First-principles data

formula & case & functional & Ti-Cl distance at the transition state (a bond that the reaction breaks) [Å] & lower bound on the transition state's imaginary frequency [cm-1] \\
\hline
uncovered Ir(111) surface & reaction TiCl4 → TiCl3* + Cl* (dissociative adsorption), 1.02 nm² cell & r2SCAN+rVV10 & 3.08 & 80 \\